First-principles data

a photodiode's simulation (drift-diffusion, with HSE06's gap and AMSET on r2SCAN's bands) run on NaTe6Th2Tl3 [C2/m] finished: PD bandwidth = 1.15 GHz, product of 3 dB bandwidth and QE = 0.47 GHz, saturation current density J_sat = 358.1 A/cm², quantum efficiency at a wavelength of 530 nm = 41 %
a photodiode's simulation (drift-diffusion, with HSE06's gap and AMSET on r2SCAN's bands) run on rock-salt NaBr [Fm-3m] finished: PD bandwidth = 2.14 GHz, product of 3 dB bandwidth and QE = 2.14 GHz, saturation current density J_sat = 102.4 A/cm², quantum efficiency at a wavelength of 193 nm = 100 %
a photodiode's simulation (drift-diffusion from r2SCAN+rVV10 and HSE06, with an input set by hand) run on HgCd2Te2Se [I-4m2], wavelength: 850, thickness: 600, diameter: 5, bias: 1.2, gap: HSE06, bands: hse06, hole mobility: 27 (remark: with an input set by hand) finished: PD bandwidth = 38.05 GHz, quantum efficiency at a wavelength of 850 nm = 95 %, product of 3 dB bandwidth and QE = 36.18 GHz, saturation current density J_sat = 6216.0 A/cm²
a photodiode's simulation (drift-diffusion, with HSE06's gap and AMSET on r2SCAN's bands) run on BiLi3O4 [P2/c] finished: PD bandwidth = 3.07 GHz, product of 3 dB bandwidth and QE = 3.07 GHz, saturation current density J_sat = 269.7 A/cm², quantum efficiency at a wavelength of 248 nm = 100 %